| Crystal | Method | Energy from the start [eV] |
|---|---|---|
| Si: the Si(001) surface with 1 B and 4 Cl added, structure 56fa09 | r2SCAN meta-GGA | -0.96 |
| GaN: GaN with 2 N added, in charge state +1, structure 7eb152 | r2SCAN meta-GGA | -0.60 |
| HfO2: monoclinic HfO2 with 3 H added, in charge state +1, structure 283c1d | r2SCAN meta-GGA | -1.40 |
| SiC: 4H-SiC with 1 C and 1 N added, and 2 Si removed, structure accb9d | PBEsol | -0.49 |
| TiN(001) surface with an additional 1 Al and 2 H (configuration 376855) | PBEsol | -5.20 |
| SiO2: α-quartz with 1 N and 2 H added, and 1 O removed, structure 9be606 | PBEsol | 0.32 |